Calculated properties

compound & method & estimated energy of the first Ce³⁺ 4f–5d absorption band [eV] \\
\hline
double perovskite YSr$_{2}$SbO$_{6}$ & r²SCAN+U ΔSCF, scaled to measurement & 2.91 \\